First-principles data

Compound; Space group; Case; Functional; Result
thallium niobium oxide TlNb3O8; No. 63; -; r2SCAN; surface energy for the energetically favored orientation and termination 0.15 J/m^2
Fe-Al compound Fe13Al; No. 123; element: Al; r2SCAN; "surface energy for the energetically favored orientation and termination 1.68 J/m^2; work function of the most stable termination of the lowest-energy surface 3.79 eV; proportion of aluminum on the lowest-energy crystal face as viewed from above 44 %"
Cr2Mn7Si2B9; No. 63; element: Si; r2SCAN; "surface energy for the energetically favored orientation and termination 1.61 J/m^2; work function of the most stable termination of the lowest-energy surface 5.02 eV; proportion of silicon on the lowest-energy crystal face as viewed from above 86 %"
calcium scandium sulfide CaScS2; No. 166; -; r2SCAN; "surface energy for the energetically favored orientation and termination 0.60 J/m^2; work function of the most stable termination of the lowest-energy surface 2.27 eV"